fluorinated α-Al$_{2}$O$_{3}$ (0001) surface with an F coverage of 10.2 nm⁻², reaction Al(en)* + 3 F* → Al vacancy + AlF3(en)(g) (en = ethylenediamine) at a top Al atom (originally bonded to 3 F and 3 O), in a rebuilt form of the surface, 1.37 nm² cell by RPBE//r2SCAN+rVV10 (remark: not checked against measurements; a state may be metastable; the surface has many rebuilt forms, and lower ones may exist) => energy to desorb the etch product 3.20 eV
fluorinated MgO(111), with 13.1 F per nm², reaction Mg(CH3)2* → Mg vacancy + Mg(CH3)2(g) at a top Mg atom (originally bonded to 3 O and 3 F), 1.22 nm² cell by r2SCAN+rVV10 (remark: not checked against measurements) => energy to desorb the etch product 4.92 eV